TASK predicts that Pt on Si's site near the interface of pseudomorphic Si0.75Ge0.25 on Si(001) (2.1 Å into the Si0.75Ge0.25 from interface 1, site bonded to 4 Si) (remark: one site in one model; shallow levels aren't counted) has a most stable defect charge state with the Fermi energy at the valence-band maximum of Si0.75Ge0.25 of 0.00 e and a stable defect charge state at EF = EC of Si0.75Ge0.25 of -1 e.